* GaN, (10-10)-oriented slab, ~8 Å thick: DFT-PBEsol VBM depth below vacuum 5.73 eV
* Al5PAs4 (I-4), (100) surface, 4.5 Å film: DFT (LDA) VBM depth below vacuum 5.65 eV
* Na₂S, (111)-oriented slab, approx. thickness 11 Å, Ag instead of the outermost Na: BLYP VBM depth below vacuum 4.99 eV
* Hg3Zn2SeTe4 (Cm), (010) surface, 9.0 Å film: DFT (r2SCAN) VBM depth below vacuum 5.37 eV
* WSeTe (Pnma, no. 62), freestanding sheet, 1L: DFT (LDA) VBM depth below vacuum 5.07 eV
* KBiS2 (R-3m), (11-20) surface, 10.2 Å film: LAK VBM depth below vacuum 4.51 eV
* GeSi₅ (1 0 0) surface (I-4m2, no. 119), 7.8 Å film with H-terminated surfaces: HSE06@PBE VBM depth below vacuum 5.08 eV
* AlGaO3 (R3c), (11-20) surface, 7.3 Å film: DFT-PBE VBM depth below vacuum 7.04 eV